DFT results

Calculations on a polar o-phase (Pca21) HfO2 (101) film with 8 layers of metal ions and vacuum on both sides (polar axis c, with 3 NH3 taken up on each face per 36 Å² cell) with one-shot HSE06 on r2SCAN+rVV10 orbitals and geometries (remark: not checked against measurements; it may have no barrier to the lower form; some molecules are loosely bound and turn easily; sensitive to the arrangement of H; only metastable; the k-mesh can miss a band edge) yield an electron affinity from the bulk CBM at the positive polar surface of -1.21 eV and an electron affinity (EA) based on the bulk conduction band edge, on the face with negative polarisation charge of 1.29 eV.
With HSE06 on r2SCAN+rVV10 geometries, we obtain for an unsupported (011) nanosheet comprising 5 cationic layers of m-ZrO2 (P21/c) (bare) (remark: not checked against measurements; the k-mesh can miss a band edge) an electron affinity (E_vac − bulk E_C), higher-E_vac face of 2.17 eV and a bulk-based EA of the surface with the lower E_vac of 1.77 eV.
With one-shot HSE06 on r2SCAN+rVV10 orbitals and geometries, we obtain for a free-standing (100) film of 6 cation layers cut from non-polar orthorhombic (Pbcn) Hf0.5Zr0.5O2 (indexed on a 4.9 × 5.7 × 5.2 Å cell, Hf and Zr in alternate planes, with 2 H2O taken up on each face per 30 Å² cell) (remark: not checked against measurements; sensitive to the arrangement of H; the k-mesh can miss a band edge) an electron affinity measured from the bulk E_C to the mean of the two surface vacuum levels of 1.86 eV.